Simulation summary

Compound & Symmetry & Case & Functional & Tensile surface stress averaged over directions [N/m] \\
\hline
CaPt$_{3}$Ga$_{2}$ & P6/mmm, hexagonal & (10$\bar{1}$0) face, terminated by a half layer of CaPt over Ga & r²SCAN & 2.5 \\
Na4AuTl & Fmmm & (001) surface, ending in half a plane of Na over Tl & r²SCAN & 0.5 \\
Cd2SeS & P3m1 & (11-20) surface, ending in Cd2SeS over Cd2SeS & r2SCAN+rVV10 & 0.3 \\
monoclinic GaAlO3 & C2/m & (20-1) surface, ending in half a plane of Al over 2 O & r²SCAN & -2.3 \\